Computed values

Q: What does r2SCAN+U give for clinopyroxene CaFeSi2O6?
A: The net moment per magnetic atom with spins free to turn is 0.00 μB.

Q: What does r²SCAN give for orthorhombic lanthanum chromium oxide?
A: The net moment per magnetic atom with spins free to turn is 0.00 μB.

Q: What does r2SCAN+U give for BaFe2O4 (barium monoferrite) (Cmc2_1, No. 36)?
A: The net moment per magnetic atom with spins free to turn is 0.00 μB.